Computed values

TaNb3Pt (space group Cmmm) by PET-MAD-S 1.6 (machine-learned potential) → volume 17 Å³ per atom
Zn2Be2STe3 (space group P-4m2) by PBEsol → energy of formation -0.4 eV per atom
MgCaTe2 (space group R-3m) by HSE06 → theoretical band gap 2.3 eV
GaAlNa2Se4 (space group I-42m) by SevenNet-l3i5+D3(BJ) (machine-learned potential) → energy of formation -1.0 eV per atom
B20 ruthenium monosilicide, +2.25% biaxial (001) strain at constant perpendicular cell length by r2SCAN → energy relative to the unstrained cell 18.15 meV/atom, mean in-plane stress, positive in tension 9.558 GPa
AlKO3 (space group P4mm) by SevenNet-0 (machine-learned potential) → lowest optical phonon at the zone centre (negative if imaginary) 103.7 cm⁻¹
Hf2SSeTe2 (space group P3m1) by r²SCAN+rVV10 → energy of formation -1.3 eV per atom
PbSi5 (space group C2/m) by r2SCAN → shortest distance from Pb to its first shell of neighbours 2.608 Å, longest distance from Pb to its first shell of neighbours 2.653 Å
HfSi3O8 (space group C2/m) by PBEsol → volume 9 Å³ per atom
Cd3ZnSe3Te (space group Pm), -0.8% biaxial strain in the (010) plane by r2SCAN → volume 29 Å³ per atom
SrCa2As2 (space group P-3m1), -2.4% biaxial strain in the (0001) plane by PET-OMat-S (machine-learned potential) → volume 30 Å³ per atom
In2S2BrI (space group Cm) by LDA → shear modulus (Hill average) 9.89 GPa, Young's modulus (Hill average) 25.89 GPa, Poisson's ratio (Hill average) 0.308
NiPdGe (space group P4/nmm) by BEEF-vdW → density of states within about 0.2 eV of the Fermi level 0.189 states/eV per atom
zinc-blende aluminium arsenide, +3% [110] uniaxial strain, lateral dimensions fixed by LAK → energy relative to the unstrained cell 9.165 meV/atom, uniaxial stress, positive in tension 4.064 GPa
Y6Zn3Al2Ga (space group Immm) by PBEsol → energy of formation -0.4 eV per atom
Zn3CdMgTe5 (space group R3m) by SG4 → volume 30 Å³ per atom
AlKSi (space group P6_3/mmc) by vdW-DF3-opt2 → volume 28 Å³ per atom
Mg7CdS5Se3 (space group P3m1) by N12 → mean electron mass 0.30 electron masses
AlGaSSe2 (space group Cc) by r2SCAN (remark: doubtful) → mean electron mass 0.30 electron masses
ZnN2F2 (space group C2/m) by rVV10 → mean electron mass 0.78 electron masses
SnPtTe3S (space group P3m1), under uniaxial strain of +1% in the [11-20] direction by rVV10 → theoretical band gap 0.0 eV
ordered CsBr0.75I0.25 (space group Cmmm) by LC-ωPBE → volume 52 Å³ per atom
NaLiZnS2 (space group P3m1) by r2SCAN → highest zone-centre vibration of the computed cell 460.4 cm⁻¹
LuBa2AsO6 (space group Fm-3m) by AM05 → energy of formation -2.6 eV per atom
ZnRhRuZr (space group Pmmm) by PBEsol → volume 15 Å³ per atom
NaCaLaF6 (space group P3), -2% biaxial strain in the (0001) plane by HSE06 → theoretical smallest direct gap 9.828 eV
CrWHf4 (space group P4/mmm) by PBEsol → net moment 0.1 μB per atom
Ba2SeS2 (space group C2/m) by HSE06 → theoretical smallest direct gap 2.584 eV
In3LiSc3Si2 (space group P-62m) by AM05 → volume 19 Å³ per atom
SrCaRu2Si2 (space group P4mm) by HSE06 → volume 22 Å³ per atom
SnMg6S8 (space group Fm-3m) by LDA → hole mass (harmonic mean over directions) 0.771 m_e
InCs2Cl5 (space group I4mm) by r²SCAN+D4 → volume 36 Å³ per atom